Simulation summary

crystal, space group, case, functional, remark, result
Zr2SSeTe2, Pm, -, rVV10, -, formation energy per atom -1.17 eV/atom
ordered Hf0.6Zr0.4C, "I4/mmm, #139", "(110)-oriented surface, 9.3 Å film", HISS, -, calculated band gap 0.00 eV
K2Ag2ZrTe4, C222, "V substituting for Zr, 1 in 4", DD-RSH-CAM, "doubtful: the step to a band edge, which was taken from another method's bands, may not hold here", calculated maximum bandgap in the neighbourhood of the Fermi energy 1.845 eV; calculated occupied-unoccupied gap 1.845 eV
Al4Cu2AgIr, "P3m1, #156", "neutral aluminum-on-silver antisite defect, 32-atom cell", r2SCAN+SOC, -, DOS near EF (about ±0.4 eV) 0.227 states/eV per atom
Nb3TaAs2P2, "P1, #1", "niobium-site tungsten (next to 2 As and 4 P), 1 in 9", r2SCAN meta-GGA, -, cell parameter a 3.377 Å; unit cell dimension b 6.230 Å; c 6.805 Å; mean dopant–neighbour distance over the 6 closest atoms 2.544 Å; atomic volume change ΔΩ/Ω0 -0.959 %
indium antimonide-IV, "Cmcm, #63", "indium-site nickel (site 1 of 2), 1 in 12", PET-OMat-S (machine-learned potential), -, substitution energy E_sub 0.57 eV
GaNi3Pt4, "I4/mmm, #139", "(100)-oriented surface, 3.8 Å film", HSE06 hybrid DFT, -, calculated band gap 0.00 eV
Al8Pt, "I4/mmm, #139", "neutral aluminum vacancy (next to 11 Al and 1 Pt), 27-atom cell", DFT (PBEsol), -, DOS near EF (about ±0.4 eV) 0.407 states/eV per atom